Computed values

r²SCAN+rVV10 predicts that the band of the O-H stretch of OH bonded to Ga and In (one mode per cell) at the reacting site before the step O-HfCl3* + H2O → O-HfCl2(OH)* + HCl (earlier: HfCl4 binds at O-H and loses Cl as HCl) on amorphous InGaZnO4 with 6.9 OH per nm² (1.2 nm² cell) (remark: not checked against measurements; one small patch, and a learned potential made the glass; other bonds also changed, which the equation doesn't show) has an infrared band strength per cell for out-of-plane polarisation of 11 km/mol.

DFT (PBEsol) gives the band of the bend of OH bonded to two Al (2 modes per cell) at the reacting site before the step O-H* + O-Hf(OH)3* → (O)2Hf(OH)2* + H2O (earlier: HfCl4 binds at O-H and loses Cl as HCl, then H2O replaces the grafted group's Cl with OH, releasing HCl (three times)) on hydroxylated α-Al2O3(0001), with 15.3 bridging OH per nm² (1.4 nm² cell) (remark: not checked against measurements) an infrared band strength per cell for out-of-plane polarisation of 20 km/mol.

r²SCAN+rVV10 predicts that the band of the antisymmetric Si-N stretch of NH bonded to two Si (one mode per cell) at the reacting site before the step Ru(dmbd)(CO)3 → Ru(dmbd)(CO)2* + CO (dmbd = 2,3-dimethylbutadiene) on β-Si₃N₄(0001) with 6.0 NH₂/nm² and 6.0 NH/nm² (cell covering 1.5 square nanometres) (remark: not checked against measurements; less sure, as it couples to atoms that were held) has an infrared band strength per cell for out-of-plane polarisation of 3.4 km/mol.

HSE06-D3(BJ) gives the band of the bend of OH bonded to Si (the highest in wavenumber of 3 such; one mode per cell) on SiO₂ (amorphous, surface OH: 4.1 nm⁻²) (cell covering 1.5 square nanometres) (remark: not checked against measurements; one small patch, and a learned potential made the glass) an infrared band strength per cell for out-of-plane polarisation of 30 km/mol.

DFT (PBEsol) predicts that the band of the skeletal bend at C bonded to O and three W (mixed with the W-C stretch of C bonded to O and three W; skeletal bend at W bonded to C, O and 10 W; one mode per cell) at the reacting site after the step Ru(dmbd)(CO)3 → Ru(dmbd)(CO)2* + CO* (dmbd = 2,3-dimethylbutadiene) on clean W(110) (cell covering 1.1 square nanometres) (remark: not checked against measurements; the product may have lower forms) has an infrared band strength per cell for out-of-plane polarisation of 0.0 km/mol.

DFT (PBEsol) predicts that the band of the O-H stretch of weakly hydrogen-bonded OH bonded to three La (the lower in wavenumber of 2 such; one mode per cell) at the reacting site before the step O-HfCl3* + H2O → O-HfCl2(OH)* + HCl (earlier: HfCl4 binds at O-H and loses Cl as HCl) on hexagonal La₂O₃(0001) hydroxylated to 10.0 OH groups per nm² (cell covering 1.2 square nanometres) (remark: not checked against measurements; one of several forms of this termination) has an infrared band strength per cell for out-of-plane polarisation of 43 km/mol.

r²SCAN+rVV10 predicts that the band of the symmetric Si-H stretch of SiH3 bonded to Si (one mode per cell) at the reacting site after the step SiH3CH3(g) → SiH3* + CH3* (at the two atoms of one dimer (bare Si and bare Si)) on Si(001)-2×1 with adsorbed H on all spectator sites (cell covering 2.4 square nanometres) (remark: not checked against measurements; the product may have lower forms) has an infrared band strength per cell for out-of-plane polarisation of 30 km/mol.

DFT (PBEsol) predicts that the band of the rock of CH3 bonded to C (mixed with the wag of CH2 bonded to C and Zn; the 2nd highest in wavenumber of 4 such; one mode per cell) at the reacting site before the step ZnEt* → Zn* + Et* (earlier: ZnEt2 dissociates at its bond to Et) on bare Ru(0001) (1.0 nm² cell) (remark: not checked against measurements) has an infrared band strength per cell for out-of-plane polarisation of 45 km/mol.

rev-vdW-DF2 gives the band of the antisymmetric Ru-C stretch of CH bonded to two C and Ru (mixed with the symmetric Ir-C stretch of CH bonded to two C and Ir; skeletal bend at CH bonded to two C and Ru; 2 modes per cell) at the reacting site after the step RuCp2 → Ru(C5H5)* + C5H5* on Ir(111), with a quarter layer of O in fcc hollows (2×2) (1.0 nm² cell) (remark: not checked against measurements; the product may have lower forms) an infrared band strength per cell for out-of-plane polarisation of 1.1 km/mol.

rev-vdW-DF2 predicts that the band of the C-C stretch of CH bonded to two C and Mo (mixed with the C-C stretch of CH bonded to two C and two Mo; bend of CH bonded to two C and two Mo; one mode per cell) at the reacting site after the step RuCp2 → Ru(C5H5)* + C5H5* on bare Mo(110) (1.1 nm² cell) (remark: not checked against measurements; the product may have lower forms) has an infrared band strength per cell for out-of-plane polarisation of 2.3 km/mol.

DFT (PBEsol) predicts that the band of the symmetric Ge-H stretch of GeH3 bonded to Ge (one mode per cell) at the reacting site after the step GeH4(g) → GeH3* + H* (at the two atoms of one dimer (bare Ge and bare Ge)) on clean Ge(001)-2×1 (2.6 nm² cell) (remark: not checked against measurements; the product may have lower forms) has an infrared band strength per cell for out-of-plane polarisation of 31 km/mol.

DFT (PBEsol) gives the band of the Hf-O stretch of O bonded to Hf and Mo (mixed with the Mo-O stretch of OH bonded to Hf and Mo; Hf-O stretch of OH bonded to Hf and Mo; the higher in wavenumber of 2 such; one mode per cell) at the reacting site after the step O-H* + MoO2Cl2 → O-MoO2Cl* + HCl on amorphous HfO2 with 6.7 OH per nm² (1.2 nm² cell) (remark: not checked against measurements; one small patch, and a learned potential made the glass; the product may have lower forms; rough, from few k-points) an in-plane infrared intensity Ix + Iy per cell of 210 km/mol.